Simulation summary

- clean tungsten (110) surface, reaction [C6H5N]H* + Mo(NMe2)4 → [C6H5N]Mo(NMe2)3* + HNMe2 (Mo(NMe2)4 = tetrakis(dimethylamido)molybdenum) at a full inhibitor layer of aniline (bound by aniline → C6H6N* + ½ H2; 2.7 per nm²), 1.48 nm² cell: r2SCAN+rVV10 smaller reactive H-N separation at the transition state 1.24 Å, TS H···N distance, longer reacting contact 1.38 Å, smaller reactive Mo-N separation at the transition state 2.30 Å, TS Mo···N distance, longer reacting contact 2.37 Å
- clean copper (110) surface, reaction [C6H5N]H* + Hf(NMe2)4 → [C6H5N]Hf(NMe2)3* + HNMe2 (Hf(NMe2)4 = tetrakis(dimethylamido)hafnium) at a full inhibitor layer of aniline (bound by aniline → C6H6N* + ½ H2; 3.7 per nm²), 1.08 nm² cell: r2SCAN+rVV10 (remark: an unconfirmed saddle) smaller reactive H-N separation at the transition state 1.29 Å, TS H···N distance, longer reacting contact 1.31 Å, smaller reactive Hf-N separation at the transition state 2.18 Å, TS Hf···N distance, longer reacting contact 2.32 Å
- non-crystalline SiO2 with 4.1 surface OH groups per square nanometer, reaction O-H* + Mn(iPr-amd)2 → O-Mn(iPr-amd)* + HiPr-amd (Mn(iPr-amd)2 = bis(N,N'-diisopropylacetamidinato)manganese) at a full inhibitor layer of (dimethylamino)trimethylsilane (bound by SiMe3(NMe2) + H* → SiC3H9* + C2H7N; 2.8 per nm²), less one molecule per cell,, 1.45 nm² cell: r2SCAN+rVV10 (remark: one patch of a glass that a learned potential made; the slab has a lower form) reacting H-N distance at the transition state 1.49 Å, reacting Mn-O distance at the transition state 2.34 Å, reacting O-H distance at the transition state 1.10 Å, smaller reactive Mn-N separation at the transition state 2.09 Å, TS Mn···N distance, longer reacting contact 2.44 Å
- non-crystalline HfO2 with 6.7 surface OH groups per square nanometer, reaction O-H* + Hf(NMe2)4 → O-Hf(NMe2)3* + HNMe2 (Hf(NMe2)4 = tetrakis(dimethylamido)hafnium) at a full inhibitor layer of CF3C2H4SH (bound by CF3C2H4SH + OH* → C3H4SF3* + H2O; 3.3 per nm²), 1.19 nm² cell: r2SCAN+rVV10 (remark: an unconfirmed saddle; one patch of a glass that a learned potential made) reacting H-N distance at the transition state 1.02 Å, reacting Hf-O distance at the transition state 2.85 Å, smallest of 3 reacting O–H interatomic distances at the saddle point 0.96 Å, transition-state O···H separation, maximum of 3 reacting pairs 3.44 Å, reacting Hf-N distance at the transition state 2.36 Å